Computed values

rev-vdW-DF2 predicts that a 2-atom Rh nucleus on low-cristobalite SiO₂(101) covered with 4.9 Si-CH₃ moieties per nm² (most stable configuration found, no reaction with the surface) (remark: the same calculation in r2SCAN+rVV10 missed its lab check; an atom lies within the surface; rests on an intact structure that is metastable against reacting with the surface) has a binding energy per atom against isolated adatoms (positive if bound) of 0.45 eV and an energy to detach one atom as an isolated adatom of 0.89 eV.
ωB97M-V/SMD//B3LYP-D4 with 12 explicit outer waters plus a DLPNO-CCSD(T) correction found without them gives the aqueous equilibrium [Sc(H2O)7]³⁺ ⇌ [Sc(OH)(H2O)5]²⁺ + H2O + H⁺ (remark: the same calculation in ωB97M-V/SMD missed its lab check; the method's mean absolute error on like measurements is 1.9 log units) a pKa at 25 °C of 2.2.
B2GP-PLYP-D3(BJ)//ωB97X-D3(BJ) gives electron-impact cracking of Ni(CO)₂(OH₂) gas to Ni(CO)(OH₂)⁺ + CO + 2e⁻ (remark: not checked against measurements; the double hybrid and the other functionals disagree) a thermochemical threshold energy at 0 K of 9.52 eV.
r2SCAN predicts that a Zn atom (bonded to 4 O; 2.33 Å from the defect) at interstitial H (charge -1; as H on metal; nearest metals Zn at 1.6 Å, In at 2.0 Å, Zn at 2.3 Å, Zn at 2.8 Å and In at 3.3 Å) in indium zinc oxide (amorphous, 1 In per 2 Zn) (remark: not checked against measurements; a learned potential made the glass; usually not the lowest form at this charge; without the cell's charged background, about 0.2 eV higher per unit of positive charge; with the core hole its sign may differ) has an initial-state Zn 1s binding-energy shift (relative to its element's mean in the defect-free film) of -0.29 eV and an initial-state Zn 1s binding-energy shift (relative to the same atom without the defect) of -0.15 eV.
r²SCAN on HSE06 geometries predicts that a titanium–vacancy defect pair (Ti_{Si}–Vac_{N}) in β-Si₃N₄ (P6₃/m, hexagonal) (charge -3, spin 1, on the N site with 3 Si at a mean 1.74 Å, about Cs symmetry, nucleus: Si with 4 N at 1.65 to 1.76 Å, 3.31 Å from the atom with the most spin, mean of 2 alike) (remark: the ground state is unsure) has a net spin on the atom (in its Voronoi cell) of 0.013 electrons.
HSE06+rVV10 on r²SCAN+rVV10 geometries predicts that one silver atom on an unsupported 1T-phase ZrS₂ monolayer with one sulfur vacancy on the upper side (remark: not checked against measurements) has a barrier to pass through the sheet from where it lands (from above) of 2.94 eV and a barrier to pass through the sheet from where it lands (from below) of 1.48 eV.
r²SCAN+rVV10 predicts that the reaction SiCl4(g) → SiCl3* + Cl* (dissociative adsorption) at the two atoms of one dimer (bare Si and bare Si) on (001)-oriented Si with an otherwise Cl-saturated 2×1 surface reconstruction (cell area 2.36 nm²) has a zero-point correction to the activation barrier (from the adsorbed state) of 0.00 eV, a zero-point correction to the transition-state energy (relative to the separated reactants) of 0.01 eV, a zero-point correction to the adsorption energy before reaction of 0.01 eV and a zero-point correction to the reaction energy (from the separated reactants to the product) of 0.04 eV.
harmonic transition-state theory on rev-vdW-DF2 predicts that the reaction Mo(C2H4)Cp2Cl* → MoCp2Cl* + C2H4* on Mo(110) (remark: this method missed its lab check on barriers) has a log10 of the forward rate constant in s⁻¹ (200 °C) of 7.7, a log10 of the forward rate constant in s⁻¹ (300 °C) of 8.7, a log10 of the forward rate constant in s⁻¹ (400 °C) of 9.3 and a log10 of the backward rate constant in s⁻¹ (300 °C, per site at unit coverages) of 8.6.
one-shot HSE06 on r²SCAN+rVV10 orbitals and geometries predicts that a free-standing (100) film of 6 cation layers cut from polar orthorhombic (Pca21) HfO2 (polar axis c, 1×2 cell, bare, doped with 2 Gd for Hf and 1 O vacancy per 51 Å² cell, dopants in the second cation layer) (remark: not checked against measurements; the k-mesh can miss a band edge; 4f levels left out) has an ionisation energy (face near the dopants) of 7.89 eV, an ionisation energy (far face) of 8.45 eV, an electron affinity (face near the dopants) of 2.88 eV, an electron affinity (far face) of 3.43 eV and a calculated band gap (counting any surface states) of 5.01 eV.
r²SCAN + a Boltzmann size-effect model predicts that Nb₂B₃ (Cmcm, orthorhombic) (J ∥ [101̄] on (101), single crystal, Fuchs-Sondheimer-type diffuse surfaces with p = 0) (remark: not checked against measurements; its bulk resistivity comes from a calculation that missed its lab check) has a square-wire resistivity at 295 K (5 nm wide) of 24.9 μΩ cm, a square-wire resistivity at 295 K (10 nm wide) of 17.6 μΩ cm and a square-wire resistivity at 295 K (20 nm wide) of 13.8 μΩ cm.
PBEsol gives La-substituted wurtzite AlN (16.7% cation-site substitution) ((0001) film, -1% biaxial strain, one Al₄₀La₈N₄₈ SQS) (remark: not checked against measurements) a lattice constant a of 3.218 Å and a lattice constant c of 5.224 Å.
optB88-vdW//r²SCAN+rVV10 gives the reaction [C2H3O2]* + Mo(PhEt)2 → [C2H3O2]Mo(PhEt)* + PhEt (Mo(PhEt)2 = bis(ethylbenzene)molybdenum) at a full inhibitor layer of acetic acid (bound by AcOH + OH* → C2H3O2* + H2O; 5.4 per nm²), less one molecule per cell, on non-crystalline Al₂O₃ with 7.2 surface OH groups per square nanometer (surface cell area 1.11 nm²) (remark: not checked against measurements; one patch of a glass that a learned potential made; the reference layer relaxed to a lower form; the slab has a lower form) a reaction energy (from the separated reactants to the separated products) of 0.90 eV.